a free-standing (10-10) film of 4 cation layers cut from hexagonal (P-3m1) La2O3 (indexed on a 3.9 × 3.9 × 6.1 Å cell, 2×1 cell, with 2 HF taken up on each face per 48 Å² cell) was studied in r2SCAN+rVV10 (remark: not checked against measurements), where its tensile (+) or compressive (−) surface stress along the cell's 7.86 Å axis equals 1.89 N/m, its transverse surface stress (90° to the 7.86 Å cell axis, tensile > 0) equals -0.36 N/m and its absolute shear surface stress along the 7.86 Å lattice vector equals 0.00 N/m.